Si, substitutional aluminum dopant next to a substitutional boron dopant, charge -1, spin 1/2, about C3v symmetry, nucleus: Si with 4 Si at 2.36 to 2.37 Å, 6.11 Å from the atom with the most spin, mean of 3 alike by DD-PBE0 on HSE06 geometries (remark: probably depends on the cell's size; the isotropic part lacks core polarization) -> isotropic hyperfine interaction with the ²⁹Si nucleus -2.56 MHz, anisotropic ²⁹Si hyperfine constant b (A∥ = a + 2b) -2.63 MHz
4H-SiC, carbon divacancy, 4H polytype, charge +1, spin 1/2, on the hexagonal site of C and the quasi-cubic site of C, about Cs symmetry, nucleus: Si with 2 C at 2.02 to 2.03 Å and 3 Si at 2.38 to 2.64 Å, 2.62 Å from the atom with the most spin by r²SCAN on HSE06 geometries (remark: the isotropic part lacks core polarization) -> isotropic hyperfine interaction with the ²⁹Si nucleus 89.7 MHz, anisotropic ²⁹Si hyperfine constant b (A∥ = a + 2b) -9.06 MHz
β-Si$_3$N$_4$ [P6$_3$/m], silicon on the nitrogen site next to a missing nitrogen atom, charge -1, spin 1/2, on the N site with 3 Si at a mean 1.74 Å and the N site with 3 Si at a mean 1.74 Å, about C1 symmetry, nucleus: Si with 2 N at 1.77 Å and 2 Si at 2.17 to 2.48 Å, 3.1 Å from the atom with the most spin by r²SCAN on HSE06 geometries (remark: this charge is never the stable one; the isotropic part lacks core polarization) -> isotropic hyperfine interaction with the ²⁹Si nucleus -174 MHz, anisotropic ²⁹Si hyperfine constant b (A∥ = a + 2b) -5.06 MHz
sinoite (Si$_2$N$_2$O), nitrogen on the oxygen site next to a missing oxygen atom, charge 0, spin 1/2, about Cs symmetry, nucleus: Si with 4 N at 1.69 to 1.73 Å, 1.69 Å from the atom with the most spin, mean of 2 alike by r²SCAN on HSE06 geometries (remark: the isotropic part lacks core polarization) -> isotropic hyperfine interaction with the ²⁹Si nucleus 33.0 MHz, anisotropic ²⁹Si hyperfine constant b (A∥ = a + 2b) -0.90 MHz